Crystal	Space group	System	Functional	Formation energy of the unrelaxed defect [eV]	Total moment difference (final − initial) [Bohr magnetons]
monoclinic LaTaO4	P21/c	neutral La vacancy, La-rich	r2SCAN	16.04	1